With r²SCAN, we obtain for monoclinic Li₃PuTi₂S₆ (space group C2/m, no. 12) a mean Bader charge (Li) of 0.91 e, a mean Bader charge (Pu) of 1.76 e, a mean Bader charge (Ti) of 1.72 e and a mean Bader charge (S) of -1.32 e.
Calculations on triclinic C₂₄H₃₂Br₂N₄O₆ (space group P1̄, no. 2) with r²SCAN+rVV10 yield a field gradient Vzz (Br) of 76.0 ×10²¹ V/m², a field gradient's asymmetry (Br) of 0.09, a quadrupole coupling size (Br) of 567 MHz and a highest NQR line (Br) of 284 MHz.
With r²SCAN+rVV10, we obtain for orthorhombic KRaPS₄ (space group Pnma, no. 62) a mean Bader basin volume (K) of 22.9 Å³, a mean Bader basin volume (Ra) of 29.7 Å³, a mean Bader basin volume (P) of 10.0 Å³ and a mean Bader basin volume (S) of 33.6 Å³.
With r²SCAN, we obtain for hexagonal CaGdPd₄In₂ (space group P6̄m2, no. 187) an electrons per atom (filled shells, Gd 5d) of 2.0, a band centre from the Fermi level (filled shells, Gd 5d) of -2.62 eV, an electrons per atom (filled shells, Gd 4f) of 7.1, a band centre from the Fermi level (filled shells, Gd 4f) of -5.46 eV, an electrons per atom (filled shells, Pd 4d) of 9.4 and a band centre from the Fermi level (filled shells, Pd 4d) of -3.05 eV.
Calculations on cubic Co₃Ir (space group Pm3̄m, no. 221) with r²SCAN yield a magnetisation of 1.69 T and a spin polarisation at Fermi level of -55 %.
Calculations on orthorhombic SrMgGe (space group Pnma, no. 62) with r²SCAN yield an elastic constant (C44) of 46.9 GPa, an elastic constant (C55) of 32.0 GPa and an elastic constant (C66) of 41.2 GPa.
Calculations on hexagonal IrAl₆Ge₂ (space group P6̄2m, no. 189) with r²SCAN yield a permittivity at 633 nm (ε1) of 16 and a permittivity at 633 nm (ε2) of 36.
With r²SCAN+rVV10, we obtain for La8Bi3SbTe4 (space group R-3m) a mean Bader basin volume (La) of 24.9 Å³, a mean Bader basin volume (Bi) of 45.9 Å³, a mean Bader basin volume (Sb) of 44.8 Å³ and a mean Bader basin volume (Te) of 44.0 Å³.
Calculations on trigonal Sr₆Rh₂Ag (space group P3̄1m, no. 162) with r²SCAN yield a permittivity at 633 nm (ε1) of -3.9 and a permittivity at 633 nm (ε2) of 10.
Calculations on tetragonal Rb₂Sc₂Bi₂S (space group I4/mmm, no. 139) with r²SCAN+rVV10 yield a permittivity at 633 nm (ε1) of 8.0 and a permittivity at 633 nm (ε2) of 7.3.
Calculations on monoclinic La₂CuFeO₆ (space group P2₁/c, no. 14) with r²SCAN+U yield an elastic constant (C11) of 296 GPa, an elastic constant (C12) of 125 GPa, an elastic constant (C13) of 133 GPa, an elastic constant (C22) of 243 GPa, an elastic constant (C23) of 90.5 GPa and an elastic constant (C33) of 270 GPa.
Calculations on trigonal MgZn₂As₂ (space group P3̄m1, no. 164) with r²SCAN yield an electron mass (in the ab plane) of 0.20 m_e and an electron mass (along c) of 0.18 m_e.
With r²SCAN, we obtain for ErIrGe2 (space group Immm) an interband ε2 (0.5 eV) of 46, an interband ε2 (0.75 eV) of 27, an interband ε2 (1 eV) of 23, an interband ε2 (1.25 eV) of 19, an interband ε2 (1.5 eV) of 15 and an interband ε2 (2 eV) of 13.
Calculations on monoclinic PbCuAs₂O₇ (space group P2₁/c, no. 14) with r²SCAN+U yield a formation energy of -1.39 eV/atom.
Calculations on YAuSi (space group P-6m2) with r²SCAN yield a formation energy of -0.91 eV/atom.
With r²SCAN, we obtain for TaAgAu4 (space group P4/mmm) a field gradient Vzz (Ta) of 12.0 ×10²¹ V/m², a field gradient's asymmetry (Ta) of 0.00, a quadrupole coupling size (Ta) of 923 MHz, a highest NQR line (Ta) of 198 MHz, a field gradient Vzz (Ag) of -1.93 ×10²¹ V/m² and a field gradient's asymmetry (Ag) of 0.00.
With r²SCAN+U, we obtain for KMn6(P3O10)(P2O7)2 (space group P21/m) a mean Bader basin volume (K) of 19.6 Å³, a mean Bader basin volume (Mn) of 10.4 Å³, a mean Bader basin volume (P) of 2.8 Å³ and a mean Bader basin volume (O) of 14.6 Å³.
Calculations on triclinic KNaAmF₆ (space group P1̄, no. 2) with r²SCAN yield an electrons per atom (filled shells, F 2p) of 5.6 and a band centre from the valence band top (filled shells, F 2p) of -2.66 eV.
With r²SCAN+rVV10, we obtain for Cs3Cu2CdBr9 (space group P-3m1) a volume of 29.3 Å³/atom.
Calculations on tetragonal Cs₂Ag₂TiS₄ (space group P4₂/mcm, no. 132) with r²SCAN+rVV10 yield an electron effective mass of 1.00 m_e.
Calculations on Ba3TiS5 (space group I4/mcm) with r²SCAN+rVV10 yield a bulk over shear modulus of 1.68, a longitudinal sound speed of 4.36 km/s, a transverse sound speed of 2.51 km/s, a mean sound speed of 2.79 km/s, a Debye temperature of 276 K and a minimum lattice thermal conductivity of 0.58 W/(m K).
With r²SCAN, we obtain for α-ScO(OH) (space group Pnma) a mean Bader charge (Sc) of 2.12 e, a mean Bader charge (O) of -1.37 e and a mean Bader charge (H) of 0.62 e.
Calculations on orthorhombic Pt₃Ga₂Sb (space group Cmcm, no. 63) with r²SCAN yield a width of hyperbolic range of 0.00 eV and a mean interband ε2 from 800 to 2500 nm of 43.
With r²SCAN, we obtain for YRhSn3 (space group I4mm) (remark: elastically unstable) an elastic constant (C11) of 116 GPa, an elastic constant (C12) of 57.3 GPa, an elastic constant (C13) of 62.3 GPa, an elastic constant (C33) of 123 GPa, an elastic constant (C44) of -0.8 GPa and an elastic constant (C66) of 23.2 GPa.